Formula	Case	Method	Remark	σ_surf along the 5.04 Å cell vector (tension-positive convention) [N/m]	Tension-positive surface stress at right angles to the cell's 5.04 Å side [N/m]	Absolute shear surface stress along the 5.04 Å lattice vector [N/m]
Pca2_1 Hf₀.₅Zr₀.₅O₂ (001) slab in vacuum (6 cation layers)	polar axis c, Hf and Zr in alternate planes, with 1 × (F⁻ added on the positive face and O replaced by F on the negative face) per 26 Å² cell	r2SCAN+rVV10	not checked against measurements	1.80	-0.47	2.15
a free-standing (100) film of 6 cation layers cut from antipolar orthorhombic (Pbca) HfO2	indexed on a 10.0 × 5.2 × 5.0 Å cell, with 1 × (O replaced by NH) on each face per 26 Å² cell	r2SCAN+rVV10	not checked against measurements	2.93	3.39	0.01